Sb2Te3 in P-3m1, (01-13) face, terminated by Te over Sb
functional: r²SCAN+rVV10
E_surf: 0.32 J/m^2

TlPt2Se3 in P-3m1, I_Se
functional: r²SCAN with HSE06 band edges
remark: further charges may be stable
no. of unpaired e⁻ (charge +1): 0.00
no. of unpaired e⁻ (charge 0): 1